Calculated properties

ZrHfCN in #123, neutral N vacancy defect (Vac_N), 32-atom cell, from the pure elements by PBEsol => formation energy 3.79 eV